With r2SCAN, we obtain for the (100) face of K3La(AsO4)2 (P21) (terminated by K over O, from the bulk band edges) a valence band maximum below the vacuum level of 5.35 eV.

With HSE06, we obtain for a defect pair of Si-site Sc and Si-site Ge in 4H-SiC (remark: shallow levels aren't counted) an upper limit of the stable charge-state range of 0 e and a minimum stable defect charge q of -1 e.

With r²SCAN with HSE06 band edges, we obtain for a Ga-site vacancy in ordered Ga0.25Al0.75As (P-43m) (growth conditions most conducive to defect formation) a defect formation energy ΔHD,q (q = +3, EF = EV) of 2.08 eV, a defect formation energy ΔHD,q (q = +2, EF = EV) of 2.69 eV, a defect formation energy ΔHD,q (q = 0, EF = EV) of 3.41 eV, a defect formation energy ΔHD,q (q = -1, EF = EV) of 3.98 eV, a defect formation energy ΔHD,q (q = -2, EF = EV) of 4.93 eV and a defect formation energy ΔHD,q (q = -3, EF = EV) of 6.16 eV.

Calculations on the (001) face of Sr3SnS4 (I4/mmm) (terminated by Sr2S2 over SrSnS2, from the bulk band edges) with r²SCAN+rVV10 yield a valence band maximum below the vacuum level of 3.04 eV.

Calculations on the (001) surface of CoZn13 (C2/m) (ending in half a plane of Zn over 2 Zn) with r2SCAN yield a work function Φ of 4.31 eV.

With r²SCAN with HSE06 band edges, we obtain for a Pb-site vacancy in Rb2Li14Pb3O14 (Immm) (Wyckoff 4i, x = 0, y = 0, z = 0.23, growth conditions giving the defect its lowest formation energy) a defect formation energy ΔHD,q (q = -3, EF = EV) of 12.12 eV and a defect formation energy ΔHD,q (q = -4, EF = EV) of 15.63 eV.

With r2SCAN, we obtain for the (100) face of PN2H (P212121) (terminated by H (out of NH) over N, N (out of NH) and P) an outward relaxation of surface H atoms relative to the slab center of 0.02 Å.

With r2SCAN, we obtain for the (100) face of MnP-type PtSi (terminated by Si over 2 Pt) a work function Φ of 5.08 eV. In experiments on PtSi (Pnma), the work function is 5.4 eV (300 K).

With HSE06, we obtain for a defect pair of Hf-site Ti and Hf-site Mg in ferroelectric orthorhombic HfO2 (remark: the host may rearrange around Mg_Hf–Ti_Hf(+1); a lower state of Mg_Hf–Ti_Hf(+1) may be missing; shallow levels aren't counted) an upper limit of the stable charge-state range of 1 e.

Calculations on the (011) face of Ca3Zn9Al2 (Immm) (terminated by half a plane of Zn over Zn and CaZnAl) with r2SCAN yield a surface energy of 0.98 J m⁻².

With HSE06, we obtain for the (100) face of Li3TaO4 (P2/c) (terminated by half a plane of Li over 2 O, from the bulk band edges) a valence band maximum below the vacuum level of 6.75 eV.

Calculations on a defect pair of a Ga-site vacancy and P-site Te in GaP with r2SCAN yield an E(d = 4.52 Å) − E(nearest pair) for q = -2 (lowest found) of 0.94 eV.